| Compound | Method | Remark | Result |
|---|---|---|---|
| Al/Cu(111) (single adatom, 1.5% biaxial tensile strain) | DFT-PBEsol | not checked against measurements | lowest-barrier direction's hop activation energy 0.047 eV |
| single Mo adatom on the Ru(0001) surface whose outermost layer is one-quarter Mg | DFT-PBEsol | not checked against measurements; the added element's arrangement is assumed | lowest-barrier direction's hop activation energy 2.450 eV; adatom–surface atom exchange barrier, E_ex 2.692 eV |